Calculated properties

Formula, Space group, Case, Method, Remark, Result
kagome Fe3Sn2, -, (10-11) slab, r²SCAN+rVV10, -, work function 4.6 eV
BaNb4O6, P4/mmm, -, anisotropic Eliashberg theory in r²SCAN, -, superconducting temperature by anisotropic Eliashberg theory in r2SCAN 0.0 K
V2GaN MAX phase, -, -, DFT-r2SCAN, -, energy of formation -0.9 eV per atom
Sc5Te2, Cmcm, -, DFT-r2SCAN, -, bulk modulus 70 GPa
Rb2AgVCl6, I4/m, -, DFT-HSE06, the magnetic order is undecided, net moment 0.0 μB per atom
kesterite Cu2ZnSiTe4, -, -, HSE06+D3, -, bulk modulus in HSE06 62 GPa; shear modulus in HSE06 28 GPa; Young's modulus in HSE06 72 GPa; mean sound speed 2.405 km/s; shear modulus of the softest plane and direction 17.0 GPa
VFeP, Pnma, -, DFT-r2SCAN, -, shear modulus 138 GPa; Young's modulus 345 GPa
Ti4GeN2, Cmcm, -, DFT-r2SCAN, -, shear modulus 115 GPa; Young's modulus 289 GPa